Li$_{5}$NI$_{2}$ [Immm, No. 71] | r2SCAN meta-GGA | calculated lowest direct bandgap: 2.885 eV
HfAgRbF$_{6}$ [P312, No. 149] | HSE06 hybrid DFT | calculated bandgap energy: 5.41 eV
WRuO$_{5}$ [I4mm, No. 107] | HSE06 hybrid DFT (remark: doubtful; without LO-TO splitting) | ω$_{max}$(Γ): 1030 cm⁻¹
PtHfBa$_{2}$O$_{6}$ [Fm-3m, No. 225] | r2SCAN-L | cell volume per atom: 13.8 Å³ per atom
MoCuZn [P4mm] | HSE06 hybrid DFT | DOS within ~0.2 eV of E$_{F}$: 0.394 states/eV per atom
In$_{5}$P$_{3}$As$_{2}$ [C2, No. 5] | DFT (PBEsol) | lowest optical-branch frequency at the BZ center (negative for an imaginary mode): 63.24 cm⁻¹
Ag$_{2}$InYSr$_{2}$Se$_{6}$ [Cm, No. 8] | HISS+SOC | calculated bandgap energy: 1.60 eV
BiKTe$_{2}$ [R3m, No. 160], at p = 3 GPa | evGW0@PBEsol | calculated lowest direct bandgap: 2.200 eV
Al$_{3}$Cu$_{6}$Mo$_{2}$Ta [Cmmm, No. 65] | r2SCAN meta-GGA | cell volume per atom: 13.3 Å³ per atom
epsilon-Bi$_{2}$O$_{3}$ [Pccn, No. 56], -3% (100) biaxial strain | r2SCAN meta-GGA | calculated lowest direct bandgap: 2.502 eV; vs measured: unstrained Bi2O3 (β, tetragonal, P-421c): band gap 2.58 eV
ZrLiNO [P-6m2, No. 187] | SCAN | cell volume per atom: 12.1 Å³ per atom
In$_{5}$Al$_{3}$ [Amm2, No. 38] | DFT (PBEsol) | calculated bandgap energy: 0.00 eV